With transition-state theory on ωB97M-V//r2SCAN+rVV10 with a CCSD(T) cluster correction, we obtain for the reaction O-H* + SiMe3(OEt) → O-SiMe3* + EtOH (first ligand exchange) on non-crystalline SiO2 with 4.1 surface OH per nm² (in-plane supercell area 1.45 nm²) (remark: r2SCAN+rVV10 missed its lab check on barriers; one patch of a glass that a learned potential made) a log10[k(100 °C)/s⁻¹], starting from the adsorbed state of -6.4, a log10[k(200 °C)/s⁻¹], starting from the adsorbed state of -2.6, a log10[k(300 °C)/s⁻¹], starting from the adsorbed state of -0.1 and a log10[k(400 °C)/s⁻¹], starting from the adsorbed state of 1.6.
Calculations on the ligand transfer F* + BCl3 → Cl* + BFCl2, which hands Cl to a top Al atom (originally bonded to 3 O and 3 F; already with 1 Cl in place of as many F) on fluorinated alpha-Al2O3(0001), 15.3 F/nm² (1.37 nm² slab cell) with transition-state theory on r2SCAN+rVV10 (remark: this method missed its lab check on barriers; a surface atom is also pulled from its site; the products lie above the transition state) yield a log10 of the kinetic constant in s⁻¹ for the adsorbed molecule passing over the barrier at 150 °C of -14.3, a log10 of the kinetic constant in s⁻¹ for the adsorbed molecule passing over the barrier at 250 °C of -9.1 and a log10 of the kinetic constant in s⁻¹ for the adsorbed molecule passing over the barrier at 350 °C of -5.6.
With transition-state theory on ωB97M-V//r2SCAN+rVV10 with a CCSD(T) cluster correction, we obtain for the etch step (*Si)2(*SiH)Si(OH) + HF(g) + H2O(g) → (*Si)2(*SiH)SiF + H2O(g) + H2O(g) (HF replacing OH, with H2O as the proton's relay) on silicon (100)-(2×1) whose dimers each hold one OH and one hydrogen, with all OH on the same side of the row (1.18 nm² slab cell) (remark: r2SCAN+rVV10 missed its lab check on barriers; a higher saddle may lie on the way; the products lie above the transition state) a log10 of the kinetic constant in s⁻¹ for the adsorbed molecule passing over the barrier at 25 °C of -3.4, a log10 of the kinetic constant in s⁻¹ for the adsorbed molecule passing over the barrier at 250 °C of 3.0 and a log10 of the kinetic constant in s⁻¹ for the adsorbed molecule passing over the barrier at 600 °C of 6.3.
Calculations on the reaction BH3(g) → BH2* + H* (dissociative adsorption) at the two atoms of one dimer (bare Ge and bare Ge) on clean Ge(001)-(2×1) under −3.0% biaxial strain (in-plane supercell area 2.41 nm²) with transition-state theory on RPBE//r2SCAN+rVV10 (remark: r2SCAN+rVV10 missed its lab check on barriers) yield a log10[k(300 °C)/s⁻¹], starting from the adsorbed state of 11.5, a log10[k(400 °C)/s⁻¹], starting from the adsorbed state of 11.7 and a log10[k(500 °C)/s⁻¹], starting from the adsorbed state of 11.9.
With transition-state theory on r2SCAN+rVV10, we obtain for the reaction Cl* + H* → HCl(g) (recombinative desorption) at an adatom and the nearest rest atom (Si-Cl and Ge-H) on otherwise clean Si(111)-2×2 with adatoms (1.54 nm² cell) (remark: this method missed its lab check on barriers; the products lie above the transition state) a log10 k (k in s⁻¹) at 400 °C of -0.6, a log10 k (k in s⁻¹) at 600 °C of 2.7, a log10 k (k in s⁻¹) at 800 °C of 4.7 and a log10 k (k in s⁻¹) at 1000 °C of 6.1.
With transition-state theory on RPBE//r2SCAN+rVV10, we obtain for the reaction Cl* + H* → HCl(g) (recombinative desorption) at the two atoms of one dimer (Si-Cl and Si-H) on Si0.75Ge0.25(001)-(2×1) with H background coverage around the reaction site, fully strained to Si (−1.0%) (in-plane supercell area 2.36 nm²) (remark: r2SCAN+rVV10 missed its lab check on barriers; one random arrangement of the alloy; the products lie above the transition state; the saddle may be that of another motion) a log10 k (k in s⁻¹) at 400 °C of -3.9, a log10 k (k in s⁻¹) at 600 °C of 0.4, a log10 k (k in s⁻¹) at 800 °C of 3.1 and a log10 k (k in s⁻¹) at 1000 °C of 5.0.
Calculations on the reaction N-SiH(NMe2)2* + N2H4 → N-SiH(NMe2)(NHNH2)* + HNMe2 (co-reactant's ligand exchange; following N-H* + SiH(NMe2)3 → N-SiH(NMe2)2* + HNMe2; the grafted Si is bonded to one NH of the surface) on NH2/NH-terminated β-Si3N4(0001) (6.0 NH2 nm⁻², 6.0 NH nm⁻²) (in-plane supercell area 1.50 nm²) with transition-state theory on ωB97M-V//r2SCAN+rVV10 (remark: r2SCAN+rVV10 missed its lab check on barriers; a higher saddle may lie on the way) yield a log10[k(300 °C)/s⁻¹], starting from the adsorbed state of -2.7 and a log10[k(400 °C)/s⁻¹], starting from the adsorbed state of -0.5.
Calculations on the reaction GeH4(g) → GeH3* + H* (dissociative adsorption) at the two atoms of one dimer (bare Si and bare Si) on clean Si(001)-(2×1) with one subsurface C atom just below the reaction site (in-plane supercell area 2.36 nm²) with transition-state theory on r2SCAN+rVV10 (remark: this method missed its lab check on barriers; a barrierless path may exist) yield a log10[k(800 °C)/s⁻¹], starting from the adsorbed state of 10.8 and a log10[k(1000 °C)/s⁻¹], starting from the adsorbed state of 11.0.